DFT results

A-site-ordered perovskite NdCu3Fe4O12 / r2SCAN+U / crystallographic density D$_x$: 6.14 g cm⁻³ / E$_{compound}$ − E$_{competing}$ phases: 21 meV/atom
orthorhombic CrVO$_4$ / harmonic phonons in HSE06 (as a correction to r2SCAN's, with PBEsol+U's Born charges) / per-axis RMS thermal displacement of V atoms at 298 K from HSE06: 0.06 Å / vanadium phonon band centre (HSE06 hybrid functional): 430 cm⁻¹
AgMgGaTe3 [Cm] / a photodiode's simulation (drift-diffusion, with HSE06's gap and AMSET on r2SCAN's bands) / photodiode 3 dB bandwidth: 18.69 GHz / bandwidth × quantum efficiency: 18.69 GHz / saturation photocurrent per unit area: 1186.9 A/cm² / QE (λ = 213 nm): 100 %
(01-1) P$_4$O$_7$S surface [P-1, triclinic] / r2SCAN+rVV10 / E$_{surf}$: 0.1 J/m^2
GaAl3N4 [Pm] / Meep, on r2SCAN with the gap of HSE06 / efficiency η of a metalens zone (λ = 365 nm): 66.5 %
Ba$_3$Sr$_3$As$_2$N$_2$ [P6$_3$/mmc, hexagonal] / r2SCAN+rVV10 / net magnetization: 0.0 μ_B/atom
Y$_2$GaP [Cmcm, orthorhombic] / hybrid DFT (HSE06) (remark: without scattering by electrons; metallic, and in good metals electrons carry most of the heat; the lattice part leaves out scattering by electrons, so may be too high) / κ$_e$ at 300 K (Wiedemann–Franz, r2SCAN): 19.00 W/m-K / phonon thermal conductivity along a at 300 K from the BTE with HSE06 force constants: 10.47 W/m-K / HSE06 phonon thermal conductivity in the b direction at 300 K from Boltzmann transport theory: 4.18 W/m-K / c-axis lattice thermal conductivity at 300 K from the Boltzmann transport equation with HSE06: 12.64 W/m-K / directionally averaged lattice thermal conductivity κ$_L$ of the isotopically pure crystal at 300 K from the HSE06 phonon BTE: 9.18 W/m-K / maximum directional lattice thermal conductivity κ$_{lat}$ at T = 300 K (BTE with HSE06 force constants): 12.64 W/m-K
Bi$_6$TeO$_{12}$ [R-3, rhombohedral] / HSE06+D3 / calculated min. direct gap: 3.89 eV / crystallographic density D$_x$: 9.11 g cm⁻³ / E$_{compound}$ − E$_{competing}$ phases: 0 meV/atom